Compound; System; Theory; Remark; Result
low quartz (silicon(IV) oxide); point defect N_{O}, charge +1, C1 symmetry, local vibrational mode: the only one, an asymmetric Si-N-Si stretch, in a phonon gap; PBEsol at r2SCAN's lattice; "its lab check passed, but had no case like this; may lie within the host's longitudinal optical band"; harmonic wavenumber ν̃ 947 cm-1
Si3N4(0001) (β phase, clean surface); gain peak (mostly the symmetric C-H stretch of CH3 bonded to C) in the infrared difference spectrum (after less before, reacting groups only, field normal to the surface, 20 cm-1 line width) of the step Hf(NEtMe)4 → Hf(NEtMe)3* + NEtMe*, A_cell = 1.5 nm²; r2SCAN+rVV10; "such values missed their lab check in r2SCAN+rVV10; the product may have lower forms"; band position (harmonic approximation) 3002 cm-1
clean Si(111)-2×2 with adatoms; band of the symmetric B-H stretch of BH3 bonded to Si (one mode per cell) at the reacting site after the step B2H6(g) → BH3* + BH3(g) (at an adatom and the nearest rest atom (bare Si and bare Si)), A_cell = 1.5 nm²; PBEsol; the product may have lower forms; band position (harmonic approximation) 2333 cm-1